Computed values

r2SCAN+U gives ZnCoIrO6 (No. 163) a r.m.s. amplitude of thermal vibration of O along the c-axis at T = 298 K of 0.079 Å and an rms vibrational amplitude of oxygen in a direction perpendicular to c at 298 K of 0.073 Å.
r2SCAN+rVV10 gives KGa2Cl7 (Pna21) a square root of the a-axis mean-square displacement of Cl at 298 K of 0.189 Å, a Cl rms displacement from equilibrium along b, ⟨u_b²⟩^(1/2), at 298 K of 0.192 Å and a r.m.s. amplitude of thermal vibration of Cl along the c-axis at T = 298 K of 0.200 Å.
r2SCAN+U+rVV10 gives Bi2FeO(SeO3)2Cl3 (No. 11) a square root of the a-axis mean-square displacement of O at 298 K of 0.108 Å, an O rms displacement from equilibrium along b, ⟨u_b²⟩^(1/2), at 298 K of 0.100 Å and a r.m.s. amplitude of thermal vibration of O along the c-axis at T = 298 K of 0.109 Å.
r2SCAN+rVV10 predicts that CaY2Se4 (No. 74) has a square root of the a-axis mean-square displacement of Ca at 298 K of 0.094 Å, a Ca rms displacement from equilibrium along b, ⟨u_b²⟩^(1/2), at 298 K of 0.102 Å, a r.m.s. amplitude of thermal vibration of Ca along the c-axis at T = 298 K of 0.102 Å, a square root of the a-axis mean-square displacement of Y at 298 K of 0.086 Å, an Y rms displacement from equilibrium along b, ⟨u_b²⟩^(1/2), at 298 K of 0.097 Å and a r.m.s. amplitude of thermal vibration of Y along the c-axis at T = 298 K of 0.090 Å.